an adlayer of CO on Pt(111), 1.29 nm² cell by harmonic free energies on r²SCAN+rVV10//rev-vdW-DF2 (remark: rough, and ignores reactions) => equilibrium coverage (200 °C, under 10 Pa of CO) 9.3 per nm², equilibrium coverage (300 °C, under 10 Pa of CO) 9.3 per nm², equilibrium coverage (400 °C, under 10 Pa of CO) 7.0 per nm²
layer of H* adatoms on Si-terminated HfSi(210) (axis convention b < c < a), slab area 1.07 × 10⁻¹⁴ cm² per cell by harmonic free energies on rev-vdW-DF2 (remark: not checked against measurements; rough, and ignores reactions) => equilibrium coverage (200 °C, under 10 Pa of H2) 0.0 per nm², equilibrium coverage (300 °C, under 10 Pa of H2) 0.0 per nm², equilibrium coverage (400 °C, under 10 Pa of H2) 0.0 per nm²